Simulation summary

| Crystal | System | Theory | Remark | E<sub>TS</sub> relative to the separated reactants [eV] | Reaction barrier from the adsorbed state [eV] |
|---|---|---|---|---|---|
| amorphous SiO<sub>2</sub> surface bearing 4.1 OH groups per nm² | reaction O-H* + Mo(NMe2)4 → O-Mo(NMe2)3* + HNMe2 (Mo(NMe2)4 = tetrakis(dimethylamido)molybdenum) at a full inhibitor layer of acetic acid (bound by AcOH + OH* → C2H3O2* + H2O; 3.4 per nm²), less one molecule per cell,, 1.45 nm² periodic slab model | optB88-vdW//r²SCAN+rVV10 | not checked against measurements; from a constrained structure, not a true saddle; one patch of a glass that a learned potential made; the slab has a lower form | -0.92 | 0.05 |